## bare Ru(0001), surface Ru atom (bonded to H and 9 Ru, and to C and Si of the adsorbate; 0.1 Å above the adsorbate-free surface's top heavy atom) beside reacted SiMe3Cl (split into C3H9Si (on Ru) and Cl (on Ru)), coverage 0.99 per nm²
PBEsol ΔSCF on r2SCAN+rVV10 geometries results
remark: its lab check passed, but had no case like this; other products may be lower
EB(Ru 3d5/2) (EF = 0, calibrated to one experimental line): 279.73 eV
binding energy offset of the ruthenium 3d5/2 photoemission peak from the substrate's own peak: -0.26 eV